Simulation summary

* vapor-phase oxidative addition (OA) step Pt(CH<sub>3</sub>)<sub>2</sub>(CO)<sub>2</sub> + HBr → PtH(CH<sub>3</sub>)<sub>2</sub>Br(CO)<sub>2</sub>: r2SCAN-D4//ωB97X-D3(BJ) (remark: the same calculation in ωB97M-V missed its lab check on activation energies) Δ‡H at 298 K (singlet PES, referenced to separated reactants) 89.3 kJ/mol
* gas-phase addition Mo((CH3)3CN)2Cl2 + N2H4 → Mo((CH3)3CNH)((CH3)3CN)(NH2NH)Cl2: PW6B95-D3(BJ)//ωB97X-D3(BJ) (ωB97X-V for some structures) (remark: not checked against measurements) Δ‡H at 298 K (singlet PES, referenced to separated reactants) 55.2 kJ/mol
* the gas-phase ligand exchange Ti(CH3)Cl3 + SiH3N(CH3)2 → Ti(N(CH3)2)(CH3)Cl2 + SiH3Cl: PBE0-D3(BJ)//ωB97X-D3(BJ) (remark: not checked against measurements) Δ‡H at 298 K (singlet PES, referenced to separated reactants) 27.0 kJ/mol
* gas-phase conversion of AlH(CH<sub>3</sub>)<sub>2</sub> to Al(CH<sub>3</sub>CH<sub>2</sub>O)(CH<sub>3</sub>)<sub>2</sub> via protonolysis by CH<sub>3</sub>CH<sub>2</sub>OH with release of H<sub>2</sub>: PW6B95-D3(BJ)//ωB97X-D3(BJ) (remark: the same calculation in ωB97M-V missed its lab check on activation energies) Δ‡H at 298 K (singlet PES, referenced to separated reactants) -37.1 kJ/mol
* gas-phase conversion of Mo(CH<sub>3</sub>O)<sub>2</sub>Cl<sub>3</sub> to Mo(CH<sub>3</sub>O)<sub>3</sub>Cl<sub>2</sub> via protonolysis by CH<sub>3</sub>OH with release of HCl: PBE0-D3(BJ)//ωB97X-D3(BJ) (remark: the same calculation in ωB97M-V missed its lab check on activation energies; the saddle lies below the separated products) activation enthalpy at 298 K relative to the separated reactants on the doublet surface -14.9 kJ/mol
* the gas-phase oxidative addition MoHCp(CO)2 + Si2H6 → MoH(SiH3)2Cp(CO)2: r2SCAN-D4//ωB97X-D3(BJ) (remark: the same calculation in ωB97M-V missed its lab check on activation energies) Δ‡H at 298 K (singlet PES, referenced to separated reactants) -40.2 kJ/mol
* gas-phase conversion of Sn(CH<sub>3</sub>)<sub>3</sub>Cl to Sn(CH<sub>3</sub>)<sub>2</sub>Cl<sub>2</sub> via protonolysis by HCl with release of CH<sub>4</sub>: CCSD(T)//ωB97X-D3(BJ) (remark: the same calculation in ωB97M-V missed its lab check on activation energies; its basis overbinds saddles with such heavy atoms, so the barrier is probably too low) Δ‡H at 298 K (singlet PES, referenced to separated reactants) 88.2 kJ/mol
* gas-phase protonolysis WOF<sub>4</sub> + (CH<sub>3</sub>)<sub>3</sub>CNH<sub>2</sub> → WO((CH<sub>3</sub>)<sub>3</sub>CNH)F<sub>3</sub> + HF: r2SCAN-D4//ωB97X-D3(BJ) (remark: the same calculation in ωB97M-V missed its lab check on activation energies; the saddle lies below the separated products) Δ‡H at 298 K (singlet PES, referenced to separated reactants) 24.7 kJ/mol